First-principles data

| Compound | Case | Theory | Remark | Result |
|---|---|---|---|---|
| P21/c Hf<sub>0.5</sub>Zr<sub>0.5</sub>O<sub>2</sub> with S substituting for 1.56% of the anions | stress-free, one quasi-random Hf16Zr16O63S cell | r2SCAN+rVV10 | - | average Born effective charge of Hf 5.18 e; average Born effective charge of Zr 5.28 e; average Born effective charge of O -2.63 e; average Born effective charge of S -1.92 e |
| otherwise clean Si(001)-2×1 with one Sb atom occupying the closest equivalent top site that is not bonded to the site | reaction Cl* + H* → HCl(g) (recombinative desorption) at neighbouring atoms of two dimers in one row (Si-Cl and Si-H), 2.36 nm² cell | RPBE//r2SCAN+rVV10 | not checked against measurements | reaction energy to the separated products 2.10 eV |
| freestanding ZrO<sub>2</sub> membrane with (001) faces and 6 cation layers, derived from the polar oIII polymorph (Pca2_1) | polar axis c, 1×2 cell, with 2 × (OH⁻ added on the positive face and H⁺ added on the negative face), doped with 2 La for Zr and 1 O vacancy per 53 Å² cell, dopants in the outermost cation layer at the polarization's negative face | LDA on r2SCAN+rVV10 geometries | not checked against measurements | solution energy (hexagonal La<sub>2</sub>O<sub>3</sub> consumed, monoclinic ZrO<sub>2</sub> formed) -0.751 eV per La |
| gaseous Ir(PF3)3 | name: tris(trifluorophosphine)iridium | binary-encounter-Bethe (BEB) theory on G0W0 levels//ωB97X-D3(BJ) | not checked against measurements | maximum total ionisation cross section by electron impact 24.2 Å²; electron energy at the ionization cross section maximum 99 eV |
| 4H-SiC(0001), with one H on each top Si atom, after replacing 12.2 H per nm² by Cl | 0.98 nm² cell | rev-vdW-DF2//r2SCAN+rVV10 | a rebuilt layer, which a real surface needn't reach; on the hexagonally stacked one of this polytype's two terraces; r2SCAN+rVV10 missed its lab check on level shifts | vacuum level offset between the modified and unmodified surfaces (modified minus unmodified), referenced to the bulk-like region of the slab 0.63 eV |
| reaction Si2H6* → 2 SiH3* on Ni-terminated δ-Ni2Si(100) (axes b < a < c) precovered with 5.7 CO per nm² | 1.05 nm² cell | harmonic transition-state theory on r2SCAN+rVV10//rev-vdW-DF2 | the same calculation in rev-vdW-DF2 missed its lab check on clean surfaces' barriers; an adsorbate has partly split; it may split as it lands; the layer rearranges into a higher form than its reference, and a lower one may exist | log10 k<sub>f</sub>(200 °C) in s⁻¹ 10.0; log10 k<sub>f</sub>(300 °C) in s⁻¹ 10.5; log10 k<sub>f</sub>(400 °C) in s⁻¹ 10.8 |
| aluminum nitride | zirconium–vacancy defect pair (Zr<sub>Al</sub>–V<sub>Al</sub>), charge +1, spin 3/2, about Cs symmetry, nucleus: N with 2 Al at 1.84 to 1.85 Å and 1 Zr at 1.96 Å, 3.27 Å from the atom with the most spin | r2SCAN on HSE06 geometries | the ground state is unsure; in a test radical the isotropic part was over 25% off the all-electron value | ¹⁴N isotropic hyperfine coupling constant 7.43 MHz; dipolar hyperfine coupling T of ¹⁴N (A∥ = A<sub>iso</sub> + 2T) 2.83 MHz |
| gallium phosphide | calcium interstitial, in the lowest form on its migration path | r2SCAN | not checked against measurements | relaxation volume in charge state +2 with the Fermi level at the valence band maximum 27.5 Å³; relaxation volume of the defect with charge +2, electron chemical potential at the CBM 21.4 Å³ |
| vacancy on the C site near the SiO<sub>2</sub>-on-4H-SiC(11-20) interface | 6.9 Å into the 4H-SiC from interface 1, at a site bonded to 4 Si, Fermi level at the VBM of 4H-SiC, against graphite | r2SCAN | one site in one model; not checked against measurements | E<sub>f</sub> (q = +2) 2.34 eV; E<sub>f</sub> (q = +1) 3.48 eV; E<sub>f</sub> (q = 0) 4.82 eV; E<sub>f</sub> (q = -1) 7.16 eV; E<sub>f</sub> (q = -2) 9.49 eV |
| non-crystalline In–Ga–Zn oxide with [In]:[Ga]:[Zn] = 1:3:6 | O atom (of a hydroxyl; neighbours Zn at 1.96 Å (which has 3 O), In at 2.12 Å (6 O); H at 0.984 Å; 0.98 Å from the defect) at interstitial H (charge -1; as a hydroxyl; nearest metals Zn at 2.3 Å, Zn at 2.3 Å, Zn at 2.6 Å, Zn at 2.7 Å and In at 2.8 Å) | LAK on r2SCAN geometries | such values missed their lab check; a learned potential made the glass; metals trap two of the electrons, and in HSE06 such forms are almost never as stable as charge +1; the sign means little, as η is near 1 | ¹⁷O QCC (C_Q) 5.29 MHz; electric-field-gradient (EFG) asymmetry η 0.99 |
| dissociation of adsorbed HI into H* and I* on Ir(111) at an I precoverage of 5.8 nm⁻² | 1.03 nm² cell | r2SCAN+rVV10//rev-vdW-DF2 | the same calculation in rev-vdW-DF2 missed its lab check on clean surfaces' barriers | intrinsic activation energy of the surface step, from the adsorbed reactant 0.12 eV; reverse E<sub>a</sub> relative to isolated adsorbed products 1.22 eV |
| amorphous In<sub>2</sub>O<sub>3</sub> (a-In<sub>2</sub>O<sub>3</sub>) | In atom (bonded to 5 O; 2.82 Å from the defect) at an O vacancy with one H 3.3 Å away (charge -1; as H on metal; the missing O was bonded to 3 In; the metals nearest to the vacant site are In at 1.4 Å, In at 1.9 Å, In at 2.3 Å, In at 3.1 Å and In at 3.8 Å) | r2SCAN | such values missed their lab check, which had only other elements; a learned potential made the glass; metals trap two of the electrons, and in HSE06 such forms are almost never as stable as charge +1 | indium-115 quadrupolar coupling C_Q 257 MHz; electric-field-gradient (EFG) asymmetry η 0.05 |